Compound  Space group  Theory  Remark  ΔEf [eV/atom]  lab value
rhombohedral potassium vanadium chloride KVCl6  R-3  BEEF-vdW  -  -1.37  -
orthorhombic TiBa2OS3  Immm  MS-PBEl  -  -2.14  -
tetragonal lead zinc mercury sulfide PbZn2HgS4  I-42m  r2SCAN meta-GGA  -  -0.60  -
orthorhombic HfTi2Fe intermetallic  Immm  LAK  doubtful: it includes the strain energy of another functional's geometry  0.05  -
orthorhombic sodium silver chloride NaAg2Cl3  Immm  SevenNet-l3i5 (machine-learned potential)  -  -0.87  -
trigonal AgAsSe  P-3m1  r²SCAN+D3(BJ)  -  0.09  -
tetragonal CaCd4Zn2 intermetallic  I4/mmm  r²SCAN+SOC  -  -0.14  -
MoSTe  P-6m2  DFT-LDA  doubtful: it includes the strain energy of another functional's geometry  -0.58  -
trigonal ordered Cd0.5Hg0.5S0.25Se0.75  P3m1  MACE-MPA-0 (machine-learned potential)  -  -0.41  -
trigonal TlCaO6I  P312  r2SCAN meta-GGA  -  -1.20  -
orthorhombic ordered Cs0.5K0.5CuCdS2  Cmm2  DFT (PBEsol)  -  -0.70  -
monoclinic TiLi2RbCsSe4  P2  DFT (PBEsol)  -  -1.28  -
tetragonal hafnium aluminum carbide HfAlC2  P4/mmm  vdW-DF-cx  -  -0.15  -
GaAlNP  P2221  r2SCAN meta-GGA  -  -0.60  -
tetragonal InTlSeBr6  I-4  AM05  doubtful: it includes the strain energy of another functional's geometry  -0.47  -
monoclinic ordered PbZnS0.5Te1.5  Pm  r2SCAN meta-GGA  -  -0.50  -
monoclinic La3Y2LuSb3Bi3  Cm  MACE-MPA-0 (machine-learned potential)  -  -1.08  -
hexagonal titanium copper carbide Ti2CuC  P6_3/mmc  r2SCAN meta-GGA  -  -0.50  -
tetragonal titanium niobium nitride TiNb2N  P4/nmm  r²SCAN+SOC  -  -0.86  -
monoclinic beryllium zinc selenide Be2ZnSe3  Cc  r2SCAN meta-GGA  -  -0.90  -
tetragonal HfZrLiAg intermetallic  P4mm  optB86b-vdW  -  -0.03  -
rhombohedral vanadium iridium carbide V2IrC  R3m  DFT-LDA  doubtful: it includes the strain energy of another functional's geometry  -0.56  -
rhombohedral manganese hafnium bromide MnHfBr6  R-3  r2SCAN meta-GGA  -  -1.55  -
tetragonal SrMg2InAl intermetallic  I4mm  r2SCAN meta-GGA  -  -0.27  -
cubic MgPt6Pd intermetallic  Fm-3m  SG4  -  -0.31  -
trigonal BiSeCl (bismuth selenochloride)  P3m1  DFT-LDA  -  -0.72  -
orthorhombic TaZr2W2Mo intermetallic  Amm2  PET-OMAD-S (machine-learned potential)  -  0.07  -
trigonal Mg3Ga3Si2TaO14  P321  SevenNet-0 (machine-learned potential)  -  -2.46  -
NbNiCd  F-43m  TPSS  -  0.33  -
trigonal indium zirconium fluoride In2ZrF6  P-3m1  r²SCAN+rVV10  -  -3.04  -
alpha-aluminum hydride  -  RPA@r²SCAN  -  -0.09  formation enthalpy = -11.4 kJ/mol
Sn3Ge3S3Te2Se  Cm  DFT (PBEsol)  -  -0.29  -